DFT results

## Sr2PdHfO6 (space group Fm-3m)
HSE results
calculated minimum direct energy gap: 3.23 eV
calculated band gap with SOC: 3.19 eV
calculated lowest direct bandgap including spin-orbit interaction: 3.19 eV

## triclinic C7H8BrCuNO (space group P-1, #2)
HSE results
calculated minimum direct energy gap: 3.51 eV

## orthorhombic PbO2 (space group Pnma, #62)
GW (G0W0 from HSE06) results
calculated minimum direct energy gap: 0.80 eV
VBM quasiparticle weight Z: 0.71
Z_CBM: 0.77

## Tl2VI2Br4 (space group Immm)
HSE results
calculated minimum direct energy gap: 1.17 eV
calculated band gap with SOC: 1.13 eV